First-principles data

compound	space group	system	functional	remark	result
dolomite-type SrSn(BO3)2	-	-	r2SCAN	-	lattice contribution to the thermal conductivity at 300 K, maximized over direction (Boltzmann equation, r2SCAN functional) 8.78 W m-1 K-1
InSiSe3	P-31m	-	r2SCAN+rVV10	-	lattice contribution to the thermal conductivity at 300 K, maximized over direction (Boltzmann equation, r2SCAN functional) 4.26 W m-1 K-1
NaNb3O6	Immm	temperature: 300	r2SCAN	without scattering by electrons	lattice contribution to the thermal conductivity at 300 K, maximized over direction (Boltzmann equation, r2SCAN functional) 8.80 W m-1 K-1; Tr(κL)/3 of the isotopically pure material at 300 K (BTE, r2SCAN functional) 8.04 W m-1 K-1; lattice thermal conductivity along the a axis at 300 K from the Boltzmann transport equation with r2SCAN 8.80 W m-1 K-1; r2SCAN lattice thermal conductivity κL in the b direction at 300 K from the phonon Boltzmann equation 8.25 W m-1 K-1; κph ∥ c (300 K, BTE, r2SCAN) 7.04 W m-1 K-1
AgZn2AlO4	I-42m	-	r2SCAN	-	lattice contribution to the thermal conductivity at 300 K, maximized over direction (Boltzmann equation, r2SCAN functional) 4.56 W m-1 K-1
AgCuInGaTe4	I-4	-	r2SCAN+rVV10	-	lattice contribution to the thermal conductivity at 300 K, maximized over direction (Boltzmann equation, r2SCAN functional) 3.67 W m-1 K-1
columbite-type MgV2O6	-	-	r2SCAN	-	lattice contribution to the thermal conductivity at 300 K, maximized over direction (Boltzmann equation, r2SCAN functional) 7.05 W m-1 K-1
sulvanite-type Cu3TaSe4	-	-	r2SCAN	-	lattice contribution to the thermal conductivity at 300 K, maximized over direction (Boltzmann equation, r2SCAN functional) 5.66 W m-1 K-1
MgHfO3	R-3	temperature: 300	r2SCAN	-	lattice contribution to the thermal conductivity at 300 K, maximized over direction (Boltzmann equation, r2SCAN functional) 9.52 W m-1 K-1; Tr(κL)/3 of the isotopically pure material at 300 K (BTE, r2SCAN functional) 9.47 W m-1 K-1; fractional four-phonon contribution to the inverse lifetime of heat-carrying phonons at 300 K from Boltzmann transport theory at the r2SCAN level 4.1 %; phonon mean free path at 50% cumulative lattice thermal conductivity at 300 K (BTE, r2SCAN) 89.1 nm; lattice thermal conductivity along the a axis at 300 K from the Boltzmann transport equation with r2SCAN 9.35 W m-1 K-1; r2SCAN lattice thermal conductivity κL in the b direction at 300 K from the phonon Boltzmann equation 9.35 W m-1 K-1
InNbO4	C2/m	-	r2SCAN	-	lattice contribution to the thermal conductivity at 300 K, maximized over direction (Boltzmann equation, r2SCAN functional) 9.04 W m-1 K-1
HgGa4Sb4Te	R3m	-	r2SCAN	-	lattice contribution to the thermal conductivity at 300 K, maximized over direction (Boltzmann equation, r2SCAN functional) 4.56 W m-1 K-1
Ca2ZrO4	P4122	-	r2SCAN	-	lattice contribution to the thermal conductivity at 300 K, maximized over direction (Boltzmann equation, r2SCAN functional) 9.91 W m-1 K-1
ilmenite-type LiAsO3	-	-	r2SCAN+rVV10	-	lattice contribution to the thermal conductivity at 300 K, maximized over direction (Boltzmann equation, r2SCAN functional) 29.26 W m-1 K-1
InAl2P3	Cc	-	r2SCAN	-	lattice contribution to the thermal conductivity at 300 K, maximized over direction (Boltzmann equation, r2SCAN functional) 26.09 W m-1 K-1
chalcopyrite ZnSiAs2	-	-	r2SCAN	-	lattice contribution to the thermal conductivity at 300 K, maximized over direction (Boltzmann equation, r2SCAN functional) 22.57 W m-1 K-1
spinel CdSc2Se4	-	-	r2SCAN+rVV10	-	lattice contribution to the thermal conductivity at 300 K, maximized over direction (Boltzmann equation, r2SCAN functional) 4.94 W m-1 K-1
Ga4GeSb2Te	I-42m	-	r2SCAN	-	lattice contribution to the thermal conductivity at 300 K, maximized over direction (Boltzmann equation, r2SCAN functional) 13.40 W m-1 K-1